Computed values

When a silicon–hydrogen defect pair (Si_Y–H_i) in cubic Y2O3 (charge +1, spin 1/2, on the Y site with 6 O at a mean 2.28 Å, about C1 symmetry, nucleus: H with 1 O at 1.00 Å and 2 Y at 2.64 to 2.71 Å, part of the defect, 2.1 Å from the atom with the most spin) is calculated with r2SCAN on HSE06 geometries (remark: this charge is never the stable one), the isotropic ¹H HFCC a_iso is -13.4 MHz, the ¹H dipolar hyperfine coupling T (A∥ = a_iso + 2T) is 34.9 MHz and the Voronoi spin population of the atom is 0.244 electrons.

When hydrogen in an interstitial position (H_i) in zircon (ZrSiO4) (charge 0, spin 1/2, about C1 symmetry, nucleus: H with 1 O at 0.99 Å and 1 Zr at 2.53 Å, part of the defect, 2.53 Å from the atom with the most spin) is calculated with PBEsol on HSE06 geometries (remark: this charge is never the stable one), the isotropic ¹H HFCC a_iso is 8.71 MHz, the ¹H dipolar hyperfine coupling T (A∥ = a_iso + 2T) is 3.15 MHz and the Voronoi spin population of the atom is 0.016 electrons.

We ran DD-PBE0 on HSE06 geometries on Si on Hf's site next to interstitial H in HfSiO4 [I41/amd] (charge 0, spin 1/2, about C1 symmetry, nucleus: H with 1 O at 0.98 Å, part of the defect, 2.31 Å from the atom with the most spin) (remark: this charge is never the stable one) and found that its isotropic ¹H HFCC a_iso is -9.90 MHz, its ¹H dipolar hyperfine coupling T (A∥ = a_iso + 2T) is 12.7 MHz and its Voronoi spin population of the atom is 0.099 electrons.

We ran DD-PBE0 on HSE06 geometries on a calcium–hydrogen defect pair (Ca_Al–H_i) in AlN (charge -1, spin 1/2, about Cs symmetry, nucleus: H with 3 Al at 2.00 to 2.10 Å, 4 N at 2.13 to 2.29 Å and 1 Ca at 2.27 Å, part of the defect and with the most spin) (remark: this charge is never the stable one) and found that its isotropic ¹H HFCC a_iso is 1063 MHz, its ¹H dipolar hyperfine coupling T (A∥ = a_iso + 2T) is 2.41 MHz and its Voronoi spin population of the atom is 0.504 electrons.

When a magnesium–hydrogen defect pair (Mg_B–H_i) in h-BN [P6_3/mmc] (at the measured lattice, charge +1, spin 1/2, about C1 symmetry, nucleus: H with 1 N at 1.02 Å and 1 Mg at 2.12 Å, part of the defect, 2.28 Å from the atom with the most spin) is calculated with DD-PBE0 on HSE06 geometries, the isotropic ¹H HFCC a_iso is 2.45 MHz, the ¹H dipolar hyperfine coupling T (A∥ = a_iso + 2T) is 4.59 MHz and the Voronoi spin population of the atom is 0.009 electrons.

We ran HSE06 hybrid DFT on a magnesium–hydrogen defect pair (Mg_Ti–H_i) in tetragonal SrTiO3 [I4/mcm] (charge 0, spin 1/2, about C1 symmetry, nucleus: H with 1 O at 0.97 Å, 1 Mg at 2.00 Å and 2 Sr at 2.43 to 2.44 Å, part of the defect, 2.69 Å from the atom with the most spin) (remark: this charge is never the stable one; some of the distortion may be the host's own) and found that its isotropic ¹H HFCC a_iso is 0.18 MHz, its ¹H dipolar hyperfine coupling T (A∥ = a_iso + 2T) is 2.86 MHz and its Voronoi spin population of the atom is -0.001 electrons.

We ran DD-PBE0 on HSE06 geometries on a hydrogen–hydrogen defect pair (H_i–H_i) in theta-Al2O3 [C2/m] (charge +1, spin 1/2, about C1 symmetry, nucleus: H with 1 O at 1.55 Å, part of the defect and with the most spin) (remark: this charge is never the stable one) and found that its isotropic ¹H HFCC a_iso is 1007 MHz, its ¹H dipolar hyperfine coupling T (A∥ = a_iso + 2T) is 7.62 MHz and its Voronoi spin population of the atom is 0.561 electrons.

We ran r2SCAN on HSE06 geometries on a tellurium–hydrogen defect pair (Te_P–H_i) in GaP (charge +1, spin 1/2, about Cs symmetry, nucleus: H with 1 P at 1.50 Å, part of the defect, 4.13 Å from the atom with the most spin) (remark: this charge is never the stable one) and found that its isotropic ¹H HFCC a_iso is 420 MHz, its ¹H dipolar hyperfine coupling T (A∥ = a_iso + 2T) is 1.06 MHz and its Voronoi spin population of the atom is 0.200 electrons.

When a niobium–hydrogen defect pair (Nb_Hf–H_i) in monoclinic HfO2 [P2_1/c] (charge -1, spin 1/2, about C1 symmetry, nucleus: H with 1 Nb at 1.76 Å and 1 Hf at 2.26 Å, part of the defect, 1.76 Å from the atom with the most spin) is calculated with r2SCAN on HSE06 geometries, the isotropic ¹H HFCC a_iso is -46.6 MHz, the ¹H dipolar hyperfine coupling T (A∥ = a_iso + 2T) is 8.87 MHz and the Voronoi spin population of the atom is -0.007 electrons.